Relaxed structures from a DFT study of these cases:
- the reaction Ni* + Cl* + CH3OH(g) → Ni(OCH3)* + HCl(g) at the added Ni atom (originally bonded to 4 Cl) on NiCl2(10-14) with one added NiCl2 unit
- the reaction Ni(OCH3)* + Cl* → NiCl(OCH3)(g) at the added Ni atom (originally bonded to 4 Cl) on NiCl2(10-14) with one added NiCl2 unit
- the reaction Ni* + 2 Cl* → NiCl2(g) at the added Ni atom (originally bonded to 4 Cl) on NiCl2(10-14) with one added NiCl2 unit
- the reaction Ni* + 2 Cl* + CH3OH(g) → NiCl(OCH3)(g) + HCl(g) at the added Ni atom (originally bonded to 4 Cl) on NiCl2(10-14) with one added NiCl2 unit
- the etch reaction NiCl2(s) + CH3OH(g) → NiCl(OCH3)(g) + HCl(g) of bulk NiCl2 (R-3m)
- the added Ni atom (originally bonded to 4 Cl) carrying 1 OCH3 (the surface has 1 Cl fewer) on NiCl2(10-14) with one added NiCl2 unit

They can include metastable forms and reference structures, such as a clean host or a free molecule. Learned potentials proposed many of the starting structures, and made any amorphous part.

A slab (CCl49H3Ni25O, net moment 50 μB), relaxed in r2SCAN+rVV10 with the first 18 atoms held:
79
Lattice="12.4831 0 0 -4.6805 11.5724 0 0 0 30" pbc="T T F"
Cl 9.55 1.821 6
Cl 6.689 3.749 6
Cl 3.828 5.678 6
Cl 0.968 7.607 6
Cl -1.893 9.536 6
Cl 7.73 11.464 6
Cl 4.924 1.132 6.312
Cl 2.064 3.06 6.312
Cl -0.797 4.989 6.312
Cl 8.825 6.918 6.312
Cl 5.965 8.847 6.312
Cl 3.104 10.775 6.312
Ni 7.295 1.563 6.384
Ni 4.435 3.492 6.384
Ni 1.574 5.42 6.384
Ni -1.287 7.349 6.384
Ni 8.336 9.278 6.384
Ni 5.475 11.207 6.384
Cl 2.512 0.645 8.745
Ni 4.865 1.044 8.706
Cl 7.225 1.459 8.706
Ni 2.002 2.974 8.717
Cl 4.37 3.383 8.702
Ni -0.855 4.908 8.733
Cl 1.508 5.313 8.698
Ni 8.772 6.833 8.733
Cl -1.354 7.248 8.698
Cl 3.557 8.357 8.745
Ni 5.908 8.758 8.718
Cl 8.262 9.177 8.698
Cl 0.692 10.283 8.734
Ni 3.045 10.688 8.706
Cl 5.399 11.106 8.702
Cl -0.358 2.582 8.786
Cl 9.281 4.509 8.825
Cl 6.429 6.422 8.786
Ni 2.465 0.578 11.132
Cl 4.817 0.962 11.093
Cl 1.989 2.909 11.098
Cl -0.848 4.876 11.121
Cl 8.739 6.828 11.121
Cl 1.152 7.868 11.147
Ni 3.512 8.288 11.132
Cl 5.852 8.721 11.098
Cl -1.72 9.804 11.147
Ni 0.635 10.199 11.111
Cl 2.987 10.613 11.093
Cl 0.114 0.189 11.171
Ni -0.373 2.539 11.183
Ni 9.281 4.509 11.247
Cl 4.034 5.962 11.171
Ni 6.395 6.392 11.183
Cl 9.741 2.182 11.383
Cl 6.952 4.063 11.384
H 6.897 0.971 12.96
Ni 0.055 0.096 13.486
Cl 2.445 0.478 13.547
Ni 3.97 5.872 13.485
Ni 1.077 7.749 13.464
Cl 3.427 8.233 13.547
Ni -1.802 9.69 13.464
Cl 0.572 10.106 13.532
Cl -0.281 2.47 13.566
Cl 9.344 4.601 13.64
Cl 6.296 6.452 13.565
Ni 9.841 2.223 13.796
Cl 4.639 3.7 13.832
Ni 6.952 4.17 13.796
Cl 5.592 11.474 13.833
Cl 1.716 5.58 13.869
Cl -1.178 7.51 13.859
Cl 8.431 9.469 13.868
C 7.002 1.127 14.033
O 7.797 2.307 14.239
H 7.5 0.259 14.471
H 6.01 1.263 14.47
Ni 8.085 2.734 16.116
Cl 10.151 2.258 16.262
Cl 6.869 4.471 16.262

A slab (CCl49H3Ni25O, net moment 50 μB), relaxed in r2SCAN+rVV10 with the first 18 atoms held:
79
Lattice="12.4831 0 0 -4.6805 11.5724 0 0 0 30" pbc="T T F"
Cl 9.55 1.821 6
Cl 6.689 3.749 6
Cl 3.828 5.678 6
Cl 0.968 7.607 6
Cl -1.893 9.536 6
Cl 7.73 11.464 6
Cl 4.924 1.132 6.312
Cl 2.064 3.06 6.312
Cl -0.797 4.989 6.312
Cl 8.825 6.918 6.312
Cl 5.965 8.847 6.312
Cl 3.104 10.775 6.312
Ni 7.295 1.563 6.384
Ni 4.435 3.492 6.384
Ni 1.574 5.42 6.384
Ni -1.287 7.349 6.384
Ni 8.336 9.278 6.384
Ni 5.475 11.207 6.384
Cl 2.514 0.643 8.745
Ni 4.866 1.044 8.706
Cl 7.225 1.459 8.706
Ni 2.003 2.974 8.717
Cl 4.369 3.384 8.702
Ni -0.855 4.908 8.733
Cl 1.508 5.315 8.698
Ni 8.773 6.833 8.733
Cl -1.355 7.249 8.698
Cl 3.558 8.356 8.745
Ni 5.908 8.758 8.718
Cl 8.262 9.177 8.697
Cl 0.693 10.281 8.733
Ni 3.046 10.687 8.706
Cl 5.399 11.107 8.702
Cl -0.357 2.581 8.787
Cl 9.283 4.509 8.824
Cl 6.431 6.421 8.787
Ni 2.466 0.578 11.132
Cl 4.819 0.961 11.092
Cl 1.99 2.908 11.098
Cl -0.848 4.875 11.121
Cl 8.741 6.828 11.122
Cl 1.151 7.867 11.148
Ni 3.513 8.288 11.132
Cl 5.854 8.72 11.098
Cl -1.719 9.804 11.148
Ni 0.636 10.198 11.111
Cl 2.988 10.611 11.093
Cl 0.114 0.189 11.172
Ni -0.373 2.539 11.183
Ni 9.282 4.509 11.248
Cl 4.034 5.963 11.17
Ni 6.396 6.393 11.184
Cl 9.74 2.183 11.383
Cl 6.954 4.063 11.383
H 6.898 0.975 12.96
Ni 0.053 0.096 13.484
Cl 2.447 0.478 13.546
Ni 3.97 5.872 13.485
Ni 1.077 7.748 13.464
Cl 3.428 8.231 13.547
Ni -1.801 9.691 13.464
Cl 0.573 10.106 13.532
Cl -0.28 2.471 13.565
Cl 9.344 4.601 13.642
Cl 6.296 6.452 13.566
Ni 9.842 2.224 13.796
Cl 4.638 3.7 13.826
Ni 6.952 4.171 13.797
Cl 5.59 11.475 13.832
Cl 1.716 5.579 13.869
Cl -1.177 7.511 13.858
Cl 8.432 9.469 13.869
C 7.002 1.129 14.034
O 7.798 2.308 14.242
H 7.499 0.259 14.47
H 6.01 1.264 14.469
Ni 8.084 2.735 16.118
Cl 10.15 2.254 16.264
Cl 6.855 4.462 16.265

A slab (CCl49H3Ni25O, net moment 50 μB), relaxed in r2SCAN+rVV10 with the first 18 atoms held:
79
Lattice="12.4831 0 0 -4.6805 11.5724 0 0 0 30" pbc="T T F"
Cl 9.55 1.821 6
Cl 6.689 3.749 6
Cl 3.828 5.678 6
Cl 0.968 7.607 6
Cl -1.893 9.536 6
Cl 7.73 11.464 6
Cl 4.924 1.132 6.312
Cl 2.064 3.06 6.312
Cl -0.797 4.989 6.312
Cl 8.825 6.918 6.312
Cl 5.965 8.847 6.312
Cl 3.104 10.775 6.312
Ni 7.295 1.563 6.384
Ni 4.435 3.492 6.384
Ni 1.574 5.42 6.384
Ni -1.287 7.349 6.384
Ni 8.336 9.278 6.384
Ni 5.475 11.207 6.384
Cl 2.513 0.645 8.747
Ni 4.864 1.043 8.707
Cl 7.223 1.458 8.706
Ni 2.002 2.974 8.718
Cl 4.371 3.383 8.702
Ni -0.855 4.908 8.734
Cl 1.508 5.314 8.698
Ni 8.772 6.834 8.734
Cl -1.355 7.249 8.699
Cl 3.557 8.356 8.746
Ni 5.907 8.758 8.717
Cl 8.262 9.176 8.697
Cl 0.691 10.282 8.735
Ni 3.045 10.687 8.707
Cl 5.398 11.108 8.702
Cl -0.359 2.582 8.788
Cl 9.282 4.51 8.825
Cl 6.43 6.421 8.787
Ni 2.465 0.579 11.134
Cl 4.817 0.962 11.095
Cl 1.989 2.909 11.099
Cl -0.848 4.879 11.122
Cl 8.74 6.829 11.123
Ni 3.513 8.288 11.134
Cl 5.853 8.722 11.097
Ni 0.635 10.199 11.113
Cl 2.987 10.613 11.094
Cl 0.113 0.19 11.175
Ni -0.372 2.542 11.185
Ni 9.282 4.511 11.249
Cl 4.036 5.962 11.175
Ni 6.396 6.394 11.185
Cl 1.152 7.869 11.151
Cl -1.72 9.805 11.151
Cl 9.742 2.185 11.387
Cl 6.954 4.064 11.386
H 6.908 0.978 12.955
Ni 0.051 0.1 13.489
Cl 2.446 0.48 13.55
Ni 3.973 5.872 13.489
Ni 1.079 7.748 13.466
Cl 3.43 8.232 13.548
Ni -1.802 9.693 13.468
Cl 0.573 10.107 13.533
Cl -0.279 2.474 13.567
Cl 9.345 4.607 13.643
Cl 6.3 6.455 13.567
Ni 9.843 2.229 13.8
Cl 4.646 3.702 13.838
Ni 6.958 4.175 13.801
Cl 5.588 11.48 13.839
Cl 1.719 5.579 13.874
Cl -1.176 7.514 13.862
Cl 8.43 9.472 13.872
C 7.005 1.134 14.029
O 7.8 2.313 14.242
H 7.499 0.265 14.469
H 6.01 1.269 14.459
Ni 8.085 2.736 16.121
Cl 10.154 2.27 16.265
Cl 6.876 4.478 16.267

A slab (CCl49H3Ni25O, net moment 50 μB), relaxed in r2SCAN+rVV10 with the first 18 atoms held:
79
Lattice="12.4831 0 0 -4.6805 11.5724 0 0 0 30" pbc="T T F"
Cl 9.55 1.821 6
Cl 6.689 3.749 6
Cl 3.828 5.678 6
Cl 0.968 7.607 6
Cl -1.893 9.536 6
Cl 7.73 11.464 6
Cl 4.924 1.132 6.312
Cl 2.064 3.06 6.312
Cl -0.797 4.989 6.312
Cl 8.825 6.918 6.312
Cl 5.965 8.847 6.312
Cl 3.104 10.775 6.312
Ni 7.295 1.563 6.384
Ni 4.435 3.492 6.384
Ni 1.574 5.42 6.384
Ni -1.287 7.349 6.384
Ni 8.336 9.278 6.384
Ni 5.475 11.207 6.384
Cl 2.52 0.643 8.737
Ni 4.869 1.045 8.711
Cl 7.227 1.462 8.705
Ni 2.003 2.97 8.713
Cl 4.37 3.383 8.701
Ni -0.858 4.903 8.732
Cl 1.5 5.31 8.699
Ni 8.769 6.829 8.732
Cl -1.36 7.24 8.701
Cl 3.553 8.363 8.737
Ni 5.904 8.757 8.714
Cl 8.262 9.168 8.699
Cl 0.694 10.287 8.733
Ni 3.044 10.692 8.711
Cl 5.399 11.106 8.702
Cl -0.362 2.581 8.771
Cl 9.276 4.5 8.82
Cl 6.429 6.419 8.772
Cl 0.122 0.167 11.124
Ni 2.471 0.567 11.125
Cl 4.824 0.96 11.101
Cl 1.982 2.899 11.088
Cl -0.876 4.857 11.133
Cl 4.011 5.962 11.124
Cl 8.733 6.795 11.134
Cl 1.142 7.867 11.131
Ni 3.501 8.29 11.125
Cl 5.846 8.711 11.088
Cl -1.716 9.795 11.131
Ni 0.635 10.199 11.116
Cl 2.982 10.618 11.101
Ni -0.374 2.515 11.162
Ni 9.263 4.481 11.221
Ni 6.373 6.383 11.163
Cl 9.729 2.182 11.361
Cl 6.957 4.051 11.36
Ni 0.045 0.032 13.437
H 6.762 0.775 13.381
Ni 3.914 5.839 13.437
Ni 1.058 7.736 13.449
Ni -1.807 9.668 13.449
Cl 2.428 0.445 13.533
Cl -0.285 2.405 13.524
Cl 6.238 6.421 13.525
Cl 3.404 8.204 13.533
Cl 0.56 10.088 13.535
Ni 9.856 2.09 13.747
Cl 4.544 3.644 13.7
Ni 6.819 4.13 13.745
Cl 5.577 11.369 13.703
Cl 9.364 4.628 13.824
Cl 1.668 5.554 13.823
Cl -1.192 7.489 13.837
Cl 8.425 9.416 13.824
O 7.821 2.345 14.163
C 7.028 1.168 14.362
H 7.601 0.416 14.909
H 6.116 1.417 14.911
Ni 8.514 3.379 15.705
Cl 10.218 2.115 16.166
Cl 6.708 4.488 16.166
